Computed values

RuIr in P-6m2 by r2SCAN -> mean Bader charge on ruthenium atoms 0.20 e, mean Bader charge on iridium atoms -0.20 e
C$_{24}$H$_{20}$BCs (caesium tetraphenylborate) in I$\bar{4}$2m, tetragonal by r2SCAN+rVV10 -> mean Bader charge on cesium atoms 0.83 e, mean Bader charge on boron atoms 1.98 e, mean Bader charge on carbon atoms -0.15 e, mean Bader charge on hydrogen atoms 0.04 e
MgCr3(SO4)3(SeO4)3 in P1 by r2SCAN+U -> mean Bader charge on magnesium atoms 1.80 e, mean Bader charge on chromium atoms 2.07 e, mean Bader charge on selenium atoms 3.05 e, mean Bader charge on sulfur atoms 4.14 e, mean Bader charge on oxygen atoms -1.23 e
AlPt$_2$Sr$_2$Li in Ibam, orthorhombic by r2SCAN -> mean Bader charge on lithium atoms 0.86 e, mean Bader charge on strontium atoms 1.31 e, mean Bader charge on platinum atoms -2.60 e, mean Bader charge on aluminum atoms 1.74 e
LaCaBaSbO$_6$ in P$\bar{1}$, triclinic by r2SCAN -> mean Bader charge on barium atoms 1.57 e, mean Bader charge on calcium atoms 1.62 e, mean Bader charge on lanthanum atoms 2.12 e, mean Bader charge on antimony atoms 3.02 e, mean Bader charge on oxygen atoms -1.39 e
LaZnGa4 in Cmcm by r2SCAN -> mean Bader charge on lanthanum atoms 1.38 e, mean Bader charge on zinc atoms -0.18 e, mean Bader charge on gallium atoms -0.30 e
KNd3Te8 in P21/c by r2SCAN+rVV10 -> mean Bader charge on potassium atoms 0.80 e, mean Bader charge on neodymium atoms 1.71 e, mean Bader charge on tellurium atoms -0.74 e
Ga$_{12}$HfY$_3$ in P4/mmm, tetragonal by r2SCAN -> mean Bader charge on yttrium atoms 1.47 e, mean Bader charge on hafnium atoms 1.30 e, mean Bader charge on gallium atoms -0.48 e
In$_6$TiZr$_5$ in Immm, orthorhombic by r2SCAN -> mean Bader charge on zirconium atoms 0.87 e, mean Bader charge on titanium atoms 0.84 e, mean Bader charge on indium atoms -0.87 e
Ag$_3$Y$_5$ in P4/mmm, tetragonal by r2SCAN -> mean Bader charge on yttrium atoms 1.12 e, mean Bader charge on silver atoms -1.73 e
Be$_2$Tl$_3$KF$_8$ in P$\bar{3}$m1, trigonal by r2SCAN -> mean Bader charge on potassium atoms 0.89 e, mean Bader charge on thallium atoms 0.88 e, mean Bader charge on beryllium atoms 1.78 e, mean Bader charge on fluorine atoms -0.89 e
TiAlLa$_3$Se$_7$ in P6$_3$, hexagonal by r2SCAN+rVV10 -> mean Bader charge on lanthanum atoms 1.84 e, mean Bader charge on aluminum atoms 2.24 e, mean Bader charge on titanium atoms 1.36 e, mean Bader charge on selenium atoms -1.30 e
Cr$_5$HgSe$_8$ in C2/m, monoclinic by r2SCAN -> mean Bader charge on mercury atoms 0.10 e, mean Bader charge on chromium atoms 1.23 e, mean Bader charge on selenium atoms -0.78 e
Nb3Pt4Ga2 in C2/m by r2SCAN -> mean Bader charge on niobium atoms 1.21 e, mean Bader charge on platinum atoms -1.10 e, mean Bader charge on gallium atoms 0.38 e
ordered CoSe$_{0.5}$S$_{0.5}$ in P2, monoclinic by r2SCAN+rVV10 -> mean Bader charge on cobalt atoms 0.59 e, mean Bader charge on selenium atoms -0.47 e, mean Bader charge on sulfur atoms -0.70 e
GaZnNb in Amm2, orthorhombic by r2SCAN -> mean Bader charge on niobium atoms 0.66 e, mean Bader charge on zinc atoms -0.29 e, mean Bader charge on gallium atoms -0.37 e
TiTa3Mn2 in P4/mmm by r2SCAN -> mean Bader charge on titanium atoms 0.95 e, mean Bader charge on tantalum atoms 0.18 e, mean Bader charge on manganese atoms -0.74 e
Rh$_4$Y$_3$Ge$_{13}$ in Pm$\bar{3}$n, cubic by r2SCAN -> mean Bader charge on yttrium atoms 1.72 e, mean Bader charge on rhodium atoms -0.88 e, mean Bader charge on germanium atoms -0.13 e
Al$_2$AmCmO$_6$ in Imm2, orthorhombic by r2SCAN -> mean Bader charge on aluminum atoms 2.60 e, mean Bader charge on americium atoms 2.08 e, Bader partial charge averaged over Cm sites 2.11 e, mean Bader charge on oxygen atoms -1.56 e
Hf$_2$CrK$_2$S$_6$ in C2/m, monoclinic by r2SCAN -> mean Bader charge on potassium atoms 0.83 e, mean Bader charge on chromium atoms 1.28 e, mean Bader charge on hafnium atoms 2.26 e, mean Bader charge on sulfur atoms -1.24 e
AgNbZr in P4/nmm, tetragonal by r2SCAN -> mean Bader charge on zirconium atoms 1.07 e, mean Bader charge on niobium atoms -0.35 e, mean Bader charge on silver atoms -0.72 e
CsCeF5 in P21/c by r2SCAN -> mean Bader charge on cesium atoms 0.94 e, mean Bader charge on cerium atoms 2.68 e, mean Bader charge on fluorine atoms -0.72 e
TaHgRbBr$_6$ in P$\bar{3}$1c, trigonal by r2SCAN+rVV10 -> mean Bader charge on rubidium atoms 0.89 e, mean Bader charge on mercury atoms 0.06 e, mean Bader charge on tantalum atoms 2.31 e, mean Bader charge on bromine atoms -0.54 e
Re$_3$TlSe$_4$Cl$_2$ in P$\bar{1}$, triclinic by r2SCAN+rVV10 -> mean Bader charge on thallium atoms 0.73 e, mean Bader charge on rhenium atoms 0.80 e, mean Bader charge on selenium atoms -0.48 e, mean Bader charge on chlorine atoms -0.61 e
Sc3Zr in P63/mmc by r2SCAN -> mean Bader charge on scandium atoms 0.81 e, mean Bader charge on zirconium atoms -2.43 e
ThZr2Sn in Cmcm by r2SCAN -> mean Bader charge on thorium atoms 1.24 e, mean Bader charge on zirconium atoms 0.40 e, mean Bader charge on tin atoms -1.87 e
Rh$_2$BaGe$_4$S$_6$ in Pbca, orthorhombic by r2SCAN -> mean Bader charge on barium atoms 1.51 e, mean Bader charge on rhodium atoms -0.06 e, mean Bader charge on germanium atoms 0.92 e, mean Bader charge on sulfur atoms -0.85 e
C$_{20}$H$_{22}$B$_2$N$_2$O$_{14}$ in P$\bar{1}$, triclinic by r2SCAN+rVV10 -> mean Bader charge on carbon atoms 0.38 e, mean Bader charge on hydrogen atoms 0.41 e, mean Bader charge on boron atoms 2.32 e, mean Bader charge on oxygen atoms -1.31 e, mean Bader charge on nitrogen atoms -1.38 e
InZnPtRh in F$\bar{4}$3m, cubic by r2SCAN -> mean Bader charge on rhodium atoms -0.49 e, mean Bader charge on platinum atoms -0.94 e, mean Bader charge on zinc atoms 0.57 e, mean Bader charge on indium atoms 0.86 e
AlPtScLi in F$\bar{4}$3m, cubic by r2SCAN -> mean Bader charge on lithium atoms 0.83 e, mean Bader charge on scandium atoms 1.56 e, mean Bader charge on platinum atoms -3.44 e, mean Bader charge on aluminum atoms 1.04 e
Hf2NiSn in P21/m by r2SCAN -> mean Bader charge on hafnium atoms 1.45 e, mean Bader charge on nickel atoms -1.67 e, mean Bader charge on tin atoms -1.24 e
Na$_3$SrB$_2$O$_6$ in P$\bar{3}$m1, trigonal by r2SCAN -> mean Bader charge on sodium atoms 0.89 e, mean Bader charge on strontium atoms 1.65 e, mean Bader charge on boron atoms 2.40 e, mean Bader charge on oxygen atoms -1.52 e